DFT results

| formula | symmetry | functional | excess enthalpy over a mechanical mixture of R-3m AgScSe2 and R-3m AgInSe2 [meV per atom] |
|---|---|---|---|
| Ag3ScIn2Se6 | C2/m | HSE06 | 15.62 |